Within r²SCAN, a Zn atom (bonded to 4 O; 3.93 Å from the defect) at an O vacancy holding one H (charge -1; as H on metal; the missing O was bonded to 3 In and 1 Ga; nearest metals In at 2.1 Å, In at 2.3 Å, Ga at 2.4 Å, In at 2.6 Å and Ga at 3.7 Å) in a-InGaZnO4 (remark: not checked against measurements; a learned potential made the glass; metals trap two of the electrons, and in HSE06 such forms are almost never as stable as charge +1; without the cell's charged background, about 0.2 eV higher per unit of positive charge; with the core hole its sign may differ) is found to have a Zn 1s binding energy shift in the initial-state approximation, relative to the Zn mean in the pristine film of 0.19 eV and a Zn 1s BE shift (initial state only, same atom, defective minus pristine) of 0.09 eV.